Crystal, Space group, Theory, Theoretical band gap E_g [eV]
matlockite-type SrFCl, P4/nmm, HSE06@PBE, 7.39
iron cobalt boride FeCoB2, Pmn2_1, DFT (LDA), 0.00